Simulation summary

With optB88-vdW//r2SCAN+rVV10, we obtain for the reaction C4H7O* + H2O → butanal + OH* at a full inhibitor layer of butanal (bound by butanal → C4H7O* + ½ H2; 5.6 per nm²) on bare TiN(100) surface (1.78 nm² of surface per supercell) (remark: r2SCAN+rVV10 missed its lab check on layers' densities and losses; includes a rearrangement of the surface) a barrier height measured from the adsorbed state of 0.71 eV.
Calculations on tris(tert-butoxy)(hydroxy)silane adsorbed on a full inhibitor layer of aniline (bound by aniline → C6H6N* + ½ H2; 1.9 per nm²) on bare Ru(0001) surface (supercell area 1.57 nm², p_gas = 10 Pa) with transition-state theory on rev-vdW-DF2//r2SCAN+rVV10 (remark: not checked against measurements; with estimated vibrations) yield a log10 of the equilibrium fractional coverage of the molecular (non-dissociated) precursor state at 250 °C, ignoring its reactions of -3.4.
Calculations on the reaction [C4H9S]* + MoO2Cl2 → Cl* + [C4H9S]MoO2Cl* at a full inhibitor layer of butanethiol (bound by BuSH + OH* → C4H9S* + H2O; 3.8 per nm²), less one molecule per cell, on OH-terminated monoclinic HfO₂(1̄11) (2.3 terminal and 2.3 bridging OH nm⁻²) (supercell area 1.31 nm², p_gas = 10 Pa) with transition-state theory on rev-vdW-DF2//r2SCAN+rVV10 (remark: not checked against measurements; from a constrained structure, not a true saddle; with estimated vibrations) yield an Arrhenius parameter Ea for the rate constant from the adsorbed state at 400 °C of 0.91 eV, a log10(k/s⁻¹) from the adsorbed state at 400 °C of 6.4 and a log10 of the one-way (forward) rate per site in s⁻¹ at 400 °C, with no reverse reaction of 4.0.
Calculations on the reaction Hf(NMe2)4 → Hf(NMe2)3* + NMe2* (Hf(NMe2)4 = tetrakis(dimethylamido)hafnium) at a full inhibitor layer of aniline (bound by aniline → C6H6N* + ½ H2; 2.7 per nm²) on bare W(110) surface (supercell area 1.48 nm², p_gas = 10 Pa) with transition-state theory on rev-vdW-DF2//r2SCAN+rVV10 (remark: not checked against measurements; the inhibitors move aside, over an unknown barrier; the product can fall back, so it assumes a further step that takes 1 s; with estimated vibrations) yield a log10 of the site-normalized net reaction rate in s⁻¹ at 150 °C, with competing channels neglected of -19.1, a log10 of the site-normalized net reaction rate in s⁻¹ at 250 °C, with competing channels neglected of -17.8 and a log10 of the site-normalized net reaction rate in s⁻¹ at 350 °C, with competing channels neglected of -18.0.
With transition-state theory on rev-vdW-DF2//r2SCAN+rVV10, we obtain for bis(ethylcyclopentadienyl)ruthenium adsorbed on a full inhibitor layer of (dimethylamino)trimethylsilane (bound by SiMe3(NMe2) → SiC3H9* + C2H6N*; 0.7 per nm²) on dehydrated a-SiO₂ (1.4 free OH nm⁻², strained and exposed Si) (supercell area 1.45 nm², p_gas = 10 Pa) (remark: not checked against measurements; one patch of a glass that a learned potential made; the slab has a lower form; with estimated vibrations) a log10 of the equilibrium fractional coverage of the molecular (non-dissociated) precursor state at 250 °C, ignoring its reactions of -5.9.
With transition-state theory on rev-vdW-DF2//r2SCAN+rVV10, we obtain for (tert-butylimido)tris(dimethylamido)tantalum adsorbed on bare Cu(111) surface (1.48 nm² of surface per supercell) (remark: this method missed its lab check on desorption) an activation energy for molecular desorption from the Arrhenius equation at 250 °C of 1.32 eV, a log10 of the molecular desorption rate constant in s⁻¹ at 150 °C of 6.9, a log10 of the molecular desorption rate constant in s⁻¹ at 250 °C of 10.0 and a log10 of the molecular desorption rate constant in s⁻¹ at 350 °C of 12.0.
With transition-state theory on optB88-vdW//r2SCAN+rVV10, we obtain for tetrakis(ethylmethylamido)hafnium adsorbed on Cl- and NH-capped β-Si₃N₄(0001) (6.0 and 6.0 sites/nm², respectively) (supercell area 1.50 nm², p_gas = 10 Pa) (remark: not checked against measurements) a log10 of the equilibrium fractional coverage of the molecular (non-dissociated) precursor state at 250 °C, ignoring its reactions of -7.0.